crystal	system	functional	remark	activation barrier with respect to the separately adsorbed reactants [eV]
CH$_3$C(C)CH$_2$* + O* → CH$_3$C(C)CH* + OH* step on the (110) surface of Mo	-	optB88-vdW//rev-vdW-DF2	the same calculation in rev-vdW-DF2 missed its lab check	1.30
CH$_2$C(C)CH$_2$O* + O* → CH$_2$C(C)CHO* + OH* step on the (10$\bar{1}$5) surface of Ru	-	r2SCAN+rVV10//rev-vdW-DF2	the same calculation in rev-vdW-DF2 missed its lab check	1.56
reaction Rh(cod)(Cp)* + H* → Rh(cod)* + CpH* on Rh(211)	cod: 1,5-cyclooctadiene	optB88-vdW//rev-vdW-DF2	the same calculation in rev-vdW-DF2 missed its lab check; the saddle is only one stage's, and another may be higher; a lower path, on which other bonds change too, may exist; DFT didn't follow the whole path	0.81
cyclo[CCCH$_2$CH$_2$CCHCH$_2$CH]_ad + O_ad → cyclo[CCCH$_2$CH$_2$CCCH$_2$CH]_ad + OH_ad on the (111) surface of Ir	-	r2SCAN+rVV10//rev-vdW-DF2	the same calculation in rev-vdW-DF2 missed its lab check	1.53